Calculated properties

[r²SCAN+SOC] Ca1 Si2 Zn2 [#139], arsenic-for-silicon substitution, 1 in every 10 substituted (remark: doubtful: it includes the strain energy of another functional's geometry): substitutional energy = -0.04 eV
[HSE06 hybrid DFT] Cd1 Mg3 O6 Zn2 [#25], mercury-for-zinc substitution (site 1 of 2), 1 in every 8 substituted: substitutional energy = 2.97 eV